Compound; Space group; System; Functional; Remark; Result
Pd8Sn(110) surface; I4/mmm; 17.6 Å slab; PBEsol; -; electron work function 5.05 eV
Ir2CuO6; P42/mnm; substitutional sulfur impurity at the oxygen site (site 1 of 2), 1 in every 24 substituted; vdW-DF3-opt1; -; density of electronic states g(E) within roughly 0.4 eV on either side of the Fermi level 0.663 states/eV per atom
ordered InBiSSe0.5Te1.5; Imm2; -; HSE06; doubtful: it includes the strain energy of another functional's geometry; heat of formation -0.10 eV atom⁻¹
RuCo4In3; P4/mmm; -; PBEsol; -; calculated electronic band gap 0.00 eV
Ag2Cu; P4/nmm; (101) surface, 8.2 Å film; HSE06; -; density of electronic states g(E) within roughly 0.2 eV on either side of the Fermi level 0.279 states/eV per atom
ordered Al0.5Ga0.5N(11-20) surface; P3m1; 7.9 Å slab; HSE06@PBE; -; calculated electronic band gap 3.38 eV
KNaGe2As2; P3m1; -; PBEsol; -; calculated Eg^dir 0.458 eV
Fe2Ge; P-62m; (10-10) surface, 22.8 Å film; r2SCAN; -; "average nearest-neighbor distance ⟨dNN⟩ 2.423 angstrom; vertical distance between the film's topmost and bottommost nuclei 21.57 angstrom; minimum distance between any two atoms 2.337 angstrom"
CaNi2SiAs; I4mm; substitutional phosphorus impurity at the arsenic site, 1 in every 5 substituted; optB86b-vdW; doubtful: it includes the strain energy of another functional's geometry; substitution energy -0.55 eV
Zr2O; Pnnm; -; r2SCAN; -; mean atomic volume 15.9 Å3/atom
Ge4Sn4SeSTe6; I4mm; -; HSE06; -; calculated electronic band gap 0.54 eV
MgZrN2(101) surface; I41/amd; 16.0 Å slab; HSE06; -; calculated electronic band gap 2.02 eV
Y3NiGa3Si2; P31m; neutral silicon vacancy, 27-atom host supercell; SOGGA11; -; density of electronic states g(E) within roughly 0.4 eV on either side of the Fermi level 0.441 states/eV per atom
ordered Hf0.75Zr0.25Co; R-3m; -; r2SCAN; -; "a 4.495 angstrom; unit-cell parameter c 22.03 angstrom"
Sc2TiB6; P-31m; Hf substituting for Sc, 1 in 12; HSEsol; -; density of electronic states g(E) within roughly 0.4 eV on either side of the Fermi level 0.204 states/eV per atom
Zr4O; R-3; neutral O vacancy (site 2 of 2), 30-atom cell; r2SCAN; -; "average outward displacement of the defect's nearest neighbors 0.008 angstrom; largest displacement magnitude among host-lattice atoms 0.051 angstrom"